Relaxed structures from a DFT study of a Ga vacancy near the interface of pseudomorphic Al0.5Ga0.5N on GaN(0001)

They can include metastable forms and reference structures, such as a clean host or a free molecule. Learned potentials proposed many of the starting structures, and made any amorphous part.

A periodic cell (Al80Ga239N320, net moment 3 μB), relaxed in HSE06:
639
Lattice="12.7344 11.0283 0 -12.7344 11.0283 0 0 0 25.6158" pbc="T T T"
N 0.001 1.84 0.727
N -4.778 4.594 0.682
N -1.591 4.597 0.727
N 1.589 4.595 0.682
N 4.776 4.597 0.727
N -6.37 7.351 0.681
N -3.182 7.354 0.727
N -0.003 7.351 0.682
N 3.185 7.354 0.727
N 6.364 7.352 0.682
N -11.141 10.111 0.725
N -7.962 10.109 0.681
N -4.774 10.111 0.727
N -1.595 10.108 0.682
N 1.593 10.111 0.726
N 4.772 10.108 0.682
N 7.96 10.111 0.727
N 11.14 10.109 0.681
N -9.554 12.866 0.682
N -6.366 12.868 0.727
N -3.187 12.865 0.682
N 0.001 12.868 0.726
N 3.181 12.865 0.681
N 6.368 12.868 0.727
N 9.548 12.866 0.682
N -4.779 15.623 0.682
N -1.591 15.625 0.725
N 1.589 15.623 0.678
N 4.777 15.625 0.725
N -3.183 18.382 0.726
N -0.002 18.379 0.678
N 3.184 18.382 0.723
Ga -3.189 3.674 1.335
Ga 0.004 3.68 1.348
Ga 3.178 3.674 1.335
Ga -4.781 6.431 1.334
Ga -1.588 6.437 1.348
Ga 1.586 6.431 1.335
Ga 4.779 6.437 1.348
Ga -9.547 9.193 1.346
Ga -6.373 9.188 1.334
Ga -3.179 9.194 1.348
Ga -0.006 9.188 1.335
Ga 3.188 9.194 1.348
Ga 6.361 9.188 1.335
Ga 9.555 9.194 1.348
Ga -7.965 11.945 1.334
Ga -1.598 11.945 1.334
Ga 4.77 11.945 1.334
Ga 11.137 11.945 1.334
Ga -11.138 11.95 1.347
Ga -4.771 11.95 1.348
Ga 1.596 11.951 1.348
Ga 7.963 11.951 1.348
Ga -6.363 14.708 1.348
Ga -3.189 14.702 1.334
Ga 0.005 14.708 1.346
Ga 3.177 14.702 1.333
Ga 6.371 14.708 1.347
Ga -4.781 17.459 1.335
Ga -1.587 17.465 1.346
Ga 1.586 17.459 1.332
Ga 4.779 17.465 1.346
Ga -0.006 20.215 1.333
N -3.186 3.675 3.296
N 0.001 3.678 3.304
N 3.181 3.676 3.296
N -4.778 6.433 3.295
N -1.591 6.435 3.304
N 1.589 6.433 3.296
N 4.776 6.435 3.304
N -9.55 9.191 3.302
N -6.37 9.19 3.295
N -3.183 9.192 3.304
N -0.003 9.19 3.296
N 3.185 9.192 3.304
N 6.364 9.19 3.296
N 9.552 9.192 3.303
N -11.142 11.949 3.303
N -7.962 11.947 3.295
N -4.775 11.949 3.304
N -1.595 11.946 3.295
N 1.593 11.949 3.303
N 4.773 11.946 3.295
N 7.96 11.949 3.304
N 11.14 11.947 3.295
N -6.366 14.706 3.304
N -3.186 14.704 3.295
N 0.001 14.706 3.302
N 3.181 14.704 3.294
N 6.368 14.706 3.303
N -4.778 17.461 3.295
N -1.591 17.463 3.302
N 1.589 17.461 3.293
N 4.776 17.463 3.302
N -0.003 20.218 3.294
Ga -0.002 1.838 3.931
Ga -4.775 4.596 3.934
Ga -1.594 4.595 3.931
Ga 1.592 4.596 3.935
Ga 4.774 4.595 3.931
Ga -6.367 7.353 3.933
Ga -3.185 7.352 3.931
Ga 0 7.353 3.935
Ga 3.182 7.352 3.931
Ga 6.367 7.353 3.934
Ga -11.144 10.109 3.93
Ga -7.959 10.11 3.933
Ga -4.777 10.109 3.931
Ga -1.592 10.11 3.934
Ga 1.59 10.109 3.931
Ga 4.775 10.11 3.935
Ga 7.957 10.109 3.931
Ga 11.143 10.11 3.933
Ga -9.551 12.867 3.934
Ga -6.369 12.866 3.931
Ga -3.184 12.867 3.934
Ga -0.002 12.866 3.93
Ga 3.184 12.867 3.933
Ga 6.365 12.866 3.931
Ga 9.551 12.867 3.934
Ga -4.775 15.624 3.934
Ga -1.594 15.623 3.93
Ga 1.592 15.624 3.933
Ga 4.773 15.623 3.93
Ga -3.185 18.38 3.93
Ga 0 18.381 3.933
Ga 3.182 18.38 3.929
N -0.001 1.839 5.89
N -4.776 4.596 5.892
N -1.593 4.595 5.891
N 1.591 4.596 5.893
N 4.774 4.595 5.891
N -6.368 7.353 5.891
N -3.185 7.352 5.891
N -0.001 7.353 5.893
N 3.182 7.352 5.891
N 6.366 7.353 5.892
N -11.144 10.11 5.889
N -7.96 10.11 5.891
N -4.777 10.109 5.89
N -1.593 10.11 5.892
N 1.59 10.109 5.89
N 4.775 10.11 5.892
N 7.957 10.109 5.89
N 11.142 10.11 5.891
N -9.551 12.867 5.892
N -6.369 12.866 5.89
N -3.185 12.866 5.892
N -0.002 12.866 5.89
N 3.183 12.867 5.891
N 6.366 12.866 5.89
N 9.55 12.867 5.892
N -4.776 15.624 5.892
N -1.593 15.623 5.889
N 1.591 15.624 5.891
N 4.774 15.623 5.889
N -3.185 18.38 5.89
N -0.001 18.381 5.891
N 3.182 18.38 5.889
Ga -3.184 3.676 6.525
Ga -0.001 3.676 6.525
Ga 3.183 3.677 6.525
Ga -4.776 6.434 6.524
Ga -1.593 6.433 6.525
Ga 1.591 6.434 6.525
Ga 4.774 6.433 6.525
Ga -9.552 9.19 6.523
Ga -6.368 9.191 6.524
Ga -3.185 9.19 6.525
Ga -0.001 9.191 6.525
Ga 3.182 9.19 6.525
Ga 6.366 9.191 6.525
Ga 9.549 9.19 6.524
Ga -11.144 11.948 6.523
Ga -7.96 11.948 6.524
Ga -4.777 11.947 6.524
Ga -1.593 11.948 6.524
Ga 1.59 11.947 6.524
Ga 4.775 11.948 6.524
Ga 7.958 11.947 6.525
Ga 11.142 11.948 6.524
Ga -6.369 14.704 6.524
Ga -3.185 14.705 6.523
Ga -0.001 14.704 6.523
Ga 3.183 14.705 6.523
Ga 6.366 14.704 6.523
Ga -4.776 17.462 6.524
Ga -1.593 17.462 6.523
Ga 1.591 17.462 6.523
Ga 4.774 17.461 6.523
Ga -0.001 20.219 6.523
N -3.184 3.676 8.482
N -0.001 3.677 8.485
N 3.182 3.677 8.482
N -4.776 6.433 8.482
N -1.593 6.433 8.485
N 1.591 6.434 8.483
N 4.774 6.434 8.485
N -9.552 9.191 8.483
N -6.368 9.191 8.481
N -3.185 9.19 8.485
N -0.001 9.191 8.483
N 3.182 9.191 8.485
N 6.366 9.191 8.483
N 9.549 9.19 8.483
N -11.144 11.948 8.483
N -7.96 11.948 8.482
N -4.777 11.947 8.485
N -1.593 11.947 8.482
N 1.59 11.947 8.483
N 4.775 11.947 8.482
N 7.958 11.947 8.485
N 11.142 11.948 8.482
N -6.369 14.705 8.484
N -3.186 14.704 8.481
N -0.002 14.704 8.483
N 3.183 14.704 8.481
N 6.367 14.704 8.483
N -4.777 17.462 8.482
N -1.594 17.462 8.483
N 1.591 17.462 8.481
N 4.774 17.462 8.483
N -0.001 20.219 8.481
Ga -0.002 1.838 9.118
Ga -4.775 4.596 9.115
Ga -1.594 4.595 9.118
Ga 1.591 4.596 9.115
Ga 4.773 4.595 9.118
Ga -6.367 7.353 9.114
Ga -3.186 7.352 9.118
Ga 0 7.353 9.116
Ga 3.181 7.352 9.118
Ga 6.367 7.353 9.116
Ga -11.145 10.11 9.114
Ga -7.959 10.111 9.114
Ga -4.778 10.109 9.118
Ga -1.592 10.11 9.116
Ga 1.589 10.109 9.119
Ga 4.775 10.11 9.116
Ga 7.957 10.109 9.118
Ga 11.142 10.11 9.114
Ga -9.551 12.868 9.115
Ga -6.37 12.866 9.118
Ga -3.184 12.867 9.115
Ga -0.003 12.865 9.116
Ga 3.183 12.866 9.114
Ga 6.365 12.865 9.118
Ga 9.551 12.867 9.115
Ga -4.776 15.624 9.115
Ga -1.595 15.622 9.114
Ga 1.592 15.624 9.113
Ga 4.774 15.622 9.114
Ga -3.187 18.38 9.116
Ga 0 18.381 9.113
Ga 3.182 18.38 9.115
N -0.004 1.837 11.078
N -4.774 4.596 11.072
N -1.595 4.594 11.078
N 1.592 4.597 11.073
N 4.771 4.594 11.078
N -6.365 7.354 11.071
N -3.187 7.351 11.078
N 0.001 7.354 11.073
N 3.18 7.352 11.079
N 6.368 7.354 11.073
N -11.146 10.11 11.073
N -7.957 10.111 11.071
N -4.78 10.107 11.079
N -1.592 10.111 11.073
N 1.588 10.109 11.079
N 4.777 10.111 11.073
N 7.956 10.107 11.079
N 11.142 10.111 11.071
N -9.55 12.869 11.072
N -6.371 12.865 11.078
N -3.184 12.867 11.073
N -0.004 12.863 11.076
N 3.184 12.866 11.071
N 6.364 12.864 11.078
N 9.552 12.868 11.073
N -4.775 15.625 11.072
N -1.598 15.62 11.072
N 1.593 15.624 11.071
N 4.774 15.621 11.073
N -3.189 18.379 11.076
N 0.001 18.382 11.071
N 3.181 18.38 11.076
Ga -3.187 3.675 11.715
Ga 0.001 3.678 11.705
Ga 3.18 3.676 11.715
Ga -4.778 6.432 11.715
Ga -1.591 6.435 11.705
Ga 1.588 6.433 11.716
Ga 4.776 6.435 11.705
Ga -9.551 9.194 11.7
Ga -6.372 9.188 11.716
Ga -3.184 9.191 11.705
Ga -0.004 9.19 11.716
Ga 3.184 9.192 11.705
Ga 6.364 9.189 11.716
Ga 9.552 9.19 11.706
Ga -11.142 11.95 11.704
Ga -7.963 11.947 11.715
Ga -4.776 11.948 11.705
Ga -1.596 11.946 11.716
Ga 1.592 11.95 11.706
Ga 4.772 11.946 11.716
Ga 7.96 11.948 11.705
Ga 11.139 11.946 11.716
Ga -6.367 14.706 11.704
Ga -3.189 14.702 11.715
Ga -0.003 14.704 11.698
Ga 3.183 14.702 11.709
Ga 6.369 14.705 11.704
Ga -4.779 17.46 11.716
Ga -1.594 17.46 11.698
Ga 1.589 17.461 11.708
Ga 4.778 17.461 11.7
Ga -0.003 20.22 11.71
N 0.025 14.724 13.65
N -1.563 17.474 13.65
N -3.213 3.658 13.683
N 0.03 3.695 13.659
N 3.152 3.661 13.683
N -4.806 6.415 13.683
N 1.561 6.417 13.683
N -1.562 6.452 13.659
N 4.804 6.452 13.659
N -9.524 9.211 13.652
N -6.401 9.172 13.685
N -3.155 9.208 13.66
N -0.031 9.175 13.684
N 3.213 9.21 13.66
N 6.337 9.173 13.684
N 9.584 9.205 13.662
N -7.991 11.931 13.682
N -1.624 11.93 13.684
N 4.744 11.931 13.684
N 11.113 11.929 13.683
N -11.113 11.968 13.659
N -4.748 11.964 13.66
N 1.621 11.969 13.662
N 7.99 11.963 13.66
N -6.339 14.723 13.659
N -3.217 14.686 13.683
N 3.157 14.689 13.674
N 6.4 14.72 13.659
N -4.807 17.444 13.683
N 1.564 17.446 13.685
N 4.806 17.475 13.652
N -0.027 20.204 13.674
Al 1.59 15.629 14.245
Al 0.003 18.377 14.246
Ga 0.001 1.841 14.277
Al -4.776 4.594 14.264
Ga -1.59 4.598 14.278
Al 1.589 4.596 14.264
Ga 4.776 4.598 14.278
Al -6.37 7.349 14.264
Ga -3.182 7.354 14.277
Al -0.002 7.353 14.265
Ga 3.185 7.355 14.278
Al 6.365 7.352 14.264
Ga -11.141 10.113 14.274
Al -7.964 10.109 14.264
Ga -4.776 10.11 14.278
Al -1.595 10.109 14.264
Ga 1.593 10.114 14.279
Al 4.774 10.109 14.265
Ga 7.963 10.109 14.279
Al 11.145 10.107 14.267
Al -9.553 12.868 14.264
Ga -6.367 12.869 14.277
Al -3.188 12.865 14.264
Ga 0 12.872 14.28
Al 3.182 12.87 14.267
Ga 6.37 12.866 14.277
Al 9.55 12.865 14.264
Al -4.779 15.623 14.264
Ga -1.592 15.624 14.277
Ga 4.779 15.624 14.274
Ga -3.179 18.378 14.28
Ga 3.177 18.377 14.265
N 1.555 15.408 16.111
N -0.204 18.457 16.111
N 0.027 1.861 16.237
N -4.804 4.575 16.162
N -1.563 4.614 16.236
N 1.558 4.58 16.161
N 4.801 4.614 16.237
N -6.381 7.331 16.162
N -0.032 7.335 16.161
N 6.329 7.334 16.161
N -3.15 7.369 16.236
N 3.21 7.371 16.237
N -11.115 10.141 16.236
N -7.985 10.109 16.162
N -4.748 10.125 16.237
N -1.627 10.086 16.161
N 1.619 10.128 16.238
N 4.744 10.088 16.161
N 7.989 10.124 16.238
N 11.109 10.101 16.164
N -3.222 12.844 16.162
N 3.158 12.841 16.164
N 9.518 12.85 16.161
N -9.584 12.854 16.162
N -6.338 12.888 16.236
N 0.015 12.872 16.24
N 6.399 12.878 16.237
N -4.814 15.604 16.161
N -1.578 15.632 16.238
N 4.816 15.632 16.236
N -3.171 18.392 16.24
N 3.41 18.512 16.177
Ga -3.19 3.671 16.805
Al 0.004 3.684 16.801
Ga 3.172 3.676 16.806
Ga -4.771 6.425 16.807
Al -1.584 6.437 16.801
Ga 1.582 6.43 16.805
Al 4.776 6.438 16.801
Al -9.549 9.241 16.818
Ga -6.378 9.184 16.805
Al -3.18 9.191 16.801
Ga -0.01 9.186 16.805
Al 3.188 9.195 16.801
Ga 6.359 9.184 16.805
Al 9.559 9.19 16.801
Al -4.774 11.949 16.801
Ga -1.61 11.934 16.806
Ga 4.77 11.937 16.806
Al 7.967 11.948 16.801
Ga 11.132 11.948 16.806
Al -11.14 11.963 16.802
Ga -7.966 11.956 16.807
Al 1.595 11.954 16.801
Al -6.366 14.71 16.801
Ga -3.206 14.692 16.807
Al -0.03 14.696 16.822
Ga 3.198 14.699 16.822
Al 6.382 14.7 16.802
Al -1.614 17.441 16.822
Al 4.82 17.439 16.818
Ga -4.796 17.454 16.807
Ga 0.003 20.234 16.822
N 0.034 3.698 18.696
N -1.557 6.454 18.696
N 4.806 6.454 18.696
N -9.517 9.224 18.702
N -3.152 9.209 18.696
N 3.217 9.21 18.696
N 9.584 9.21 18.697
N -11.11 11.971 18.697
N -4.745 11.966 18.696
N 1.625 11.967 18.697
N 7.994 11.967 18.696
N -6.336 14.725 18.696
N 0.022 14.715 18.705
N 6.404 14.722 18.697
N -1.572 17.476 18.705
N 4.821 17.475 18.702
N -3.215 3.659 18.765
N 3.15 3.66 18.765
N -4.803 6.414 18.766
N 1.559 6.416 18.765
N -6.401 9.172 18.765
N -0.033 9.172 18.765
N 6.335 9.171 18.765
N -7.991 11.934 18.767
N -1.629 11.925 18.767
N 4.746 11.926 18.766
N 11.11 11.934 18.766
N -3.221 14.684 18.767
N 3.161 14.678 18.77
N -4.813 17.442 18.767
N -0.034 20.213 18.77
N 1.561 17.444 18.926
Ga 0.007 1.846 19.336
Al -4.78 4.591 19.335
Ga -1.584 4.601 19.335
Al 1.585 4.594 19.334
Ga 4.782 4.602 19.335
Al -0.006 7.35 19.334
Al 6.358 7.349 19.335
Al -6.366 7.35 19.337
Ga -3.174 7.357 19.336
Ga 3.19 7.358 19.335
Ga -11.137 10.12 19.344
Al -7.961 10.112 19.337
Ga -4.768 10.114 19.335
Al -1.6 10.104 19.335
Ga 1.599 10.114 19.334
Al 4.77 10.104 19.334
Ga 7.966 10.114 19.334
Al 11.132 10.113 19.336
Al -9.558 12.867 19.335
Ga -6.36 12.874 19.337
Al -3.193 12.861 19.336
Ga 0.004 12.862 19.338
Al 3.18 12.856 19.336
Ga 6.377 12.869 19.336
Al 9.544 12.865 19.335
Al -4.785 15.62 19.336
Ga -1.59 15.625 19.346
Al 1.586 15.596 19.32
Ga 4.787 15.624 19.344
Ga -3.185 18.387 19.339
Al -0.027 18.39 19.32
Ga 3.205 18.394 19.311
N -4.81 4.575 21.228
N 1.556 4.576 21.227
N -6.4 7.333 21.228
N -0.036 7.332 21.227
N 6.33 7.332 21.228
N -7.993 10.092 21.228
N -1.628 10.088 21.227
N 4.74 10.088 21.227
N 11.104 10.092 21.228
N -9.587 12.848 21.228
N -3.22 12.846 21.228
N 3.149 12.843 21.228
N 9.515 12.847 21.227
N -4.812 15.604 21.228
N 1.556 15.594 21.224
N -0.044 18.366 21.224
N 0.029 1.857 21.297
N -1.562 4.614 21.297
N 4.804 4.614 21.297
N -3.153 7.37 21.297
N 3.213 7.37 21.296
N -11.113 10.13 21.301
N -4.745 10.127 21.296
N 1.621 10.126 21.296
N 7.988 10.127 21.296
N -6.337 12.885 21.297
N 0.028 12.88 21.298
N 6.397 12.884 21.297
N -1.565 15.64 21.302
N 4.807 15.64 21.301
N -3.158 18.399 21.299
N 3.22 18.402 21.29
Ga 1.581 17.456 21.844
Ga -3.194 3.671 21.866
Al 0.004 3.681 21.867
Ga 3.172 3.672 21.865
Ga -4.784 6.427 21.866
Al -1.587 6.437 21.867
Ga 1.581 6.428 21.865
Al 4.779 6.437 21.867
Al -9.545 9.194 21.864
Ga -6.377 9.185 21.866
Al -3.179 9.193 21.867
Ga -0.011 9.185 21.865
Al 3.188 9.193 21.866
Ga 6.356 9.185 21.865
Al 9.554 9.195 21.867
Ga -7.97 11.944 21.866
Ga -1.604 11.94 21.866
Al 1.596 11.949 21.867
Ga 4.766 11.94 21.865
Ga 11.131 11.944 21.866
Al -11.138 11.953 21.868
Al -4.772 11.95 21.867
Al 7.964 11.95 21.866
Al -6.364 14.708 21.867
Ga -3.197 14.697 21.867
Al 0.003 14.705 21.866
Ga 3.173 14.696 21.864
Al 6.373 14.707 21.868
Ga -4.789 17.456 21.866
Al -1.59 17.465 21.866
Al 4.781 17.466 21.864
Ga -0.012 20.215 21.865
N -3.218 3.657 23.824
N 0.035 3.697 23.762
N 3.149 3.658 23.824
N -4.809 6.414 23.824
N 1.557 6.414 23.824
N -1.557 6.454 23.762
N 4.809 6.454 23.762
N -9.516 9.211 23.76
N -6.402 9.171 23.824
N -3.149 9.211 23.762
N -0.035 9.171 23.823
N 3.218 9.211 23.761
N 6.333 9.171 23.824
N 9.585 9.211 23.762
N -7.994 11.929 23.824
N -1.627 11.928 23.824
N 4.741 11.928 23.824
N 11.108 11.929 23.824
N -11.108 11.969 23.762
N -4.741 11.968 23.762
N 1.626 11.967 23.762
N 7.994 11.968 23.762
N -6.333 14.725 23.762
N -3.219 14.685 23.825
N 0.034 14.724 23.761
N 3.15 14.684 23.823
N 6.403 14.725 23.762
N -4.811 17.442 23.825
N 1.557 17.442 23.812
N -1.558 17.482 23.761
N 4.81 17.482 23.76
N -0.035 20.2 23.823
Ga 0.004 1.842 24.391
Al -4.779 4.593 24.399
Ga -1.587 4.599 24.39
Al 1.587 4.594 24.399
Ga 4.78 4.599 24.391
Al -6.372 7.351 24.398
Ga -3.179 7.356 24.39
Al -0.004 7.351 24.399
Ga 3.188 7.356 24.39
Al 6.362 7.351 24.399
Ga -11.138 10.113 24.389
Al -7.964 10.108 24.398
Ga -4.771 10.113 24.39
Al -1.596 10.107 24.399
Ga 1.597 10.113 24.39
Al 4.771 10.107 24.399
Ga 7.963 10.113 24.39
Al 11.138 10.108 24.398
Al -9.555 12.865 24.399
Ga -6.363 12.87 24.391
Al -3.188 12.864 24.399
Ga 0.005 12.869 24.39
Al 3.179 12.864 24.398
Ga 6.372 12.869 24.39
Al 9.547 12.865 24.399
Al -4.78 15.622 24.4
Ga -1.587 15.627 24.389
Al 1.587 15.623 24.394
Ga 4.78 15.627 24.389
Ga -3.179 18.384 24.39
Al -0.003 18.378 24.394
Ga 3.186 18.383 24.384
